Computed values

| crystal | case | functional | remark | average a-axis dynamical effective charge of gallium [e] | average Born effective charge of Ga along the b axis [e] | average c-axis Born charge of gallium [e] | average a-axis dynamical effective charge of oxygen [e] | average Born effective charge of O along the b axis [e] | average c-axis Born charge of oxygen [e] |
|---|---|---|---|---|---|---|---|---|---|
| anatase TiO2 with 3 Ga for Ti and 3 Ta for Ti in 8 formula units | one quasi-random cell, stress-free, space group P1, the ideal anatase cell's axes a ≤ b | PBEsol on r2SCAN+rVV10 geometries | not checked against measurements | 3.41 | 3.14 | 3.70 | -2.60 | -2.80 | -2.40 |